First-principles data

r2SCAN meta-GGA gives Mg2Zn3Si4As9 (C2) an atomic volume of 22.4 Å3/atom.

r2SCAN+rVV10 predicts that LiSbTe$_{2}$ (R$\bar{3}$m, rhombohedral) has an atomic volume of 28.1 Å3/atom.

r2SCAN meta-GGA predicts that InNiMgLi (F$\bar{4}$3m, cubic) has an atomic volume of 15.6 Å3/atom.

DFT (PBE) predicts that AlSrLi (P$\bar{6}$m2, hexagonal) has an atomic volume of 28.2 Å3/atom.

r2SCAN+rVV10 predicts that Yb$_{2}$Ca$_{2}$Sb$_{2}$Te (P2$_{1}$2$_{1}$2$_{1}$, orthorhombic) has an atomic volume of 29.2 Å3/atom.

r2SCAN meta-GGA gives ReWZr (Imma, orthorhombic) an atomic volume of 17.9 Å3/atom.

r2SCAN+rVV10 gives HfC$_{2}$N$_{4}$ (C2/c, monoclinic) an atomic volume of 15.2 Å3/atom.

DFT (PBEsol) gives InAcSr (I4mm, tetragonal) an atomic volume of 37.8 Å3/atom.

r2SCAN+rVV10 gives silver bismuth cadmium selenide (AgBiCdSe₃) (No. 44) an atomic volume of 23.9 Å3/atom.

r2SCAN meta-GGA gives PbIn$_{3}$ (Pm$\bar{3}$m, cubic) an atomic volume of 27.7 Å3/atom.

r2SCAN meta-GGA gives CuLi$_{3}$O$_{2}$ (R$\bar{3}$m, rhombohedral) an atomic volume of 9.2 Å3/atom.

r2SCAN meta-GGA gives WMg$_{2}$SrN$_{4}$ (I$\bar{4}$2m, tetragonal) an atomic volume of 13.9 Å3/atom.

r2SCAN meta-GGA predicts that Th2Co2Sn (Cmmm) has an atomic volume of 22.2 Å3/atom.

r2SCAN+rVV10 gives MgZrO3 (R3c) an atomic volume of 11.4 Å3/atom.

r2SCAN+rVV10 gives KNa2SbS4 (I-42m) an atomic volume of 24.4 Å3/atom.

r2SCAN+rVV10 predicts that CoTa$_{3}$Hf$_{3}$Te$_{2}$ (P$\bar{6}$2m, hexagonal) has an atomic volume of 18.8 Å3/atom.